Calculated properties

Calculations on Sr2AuCu (Fm-3m) with vdW-DF-cx yield a volume per atom of 26.0 Å³ per atom.
Calculations on zinc-blende BeS (F-43m) (-1% biaxial strain in the (110) plane) with HSE06 hybrid DFT yield a calculated VBM–CBM gap of 4.04 eV. As measured, unstrained BeS (F-43m) has a band gap of 5.5 eV.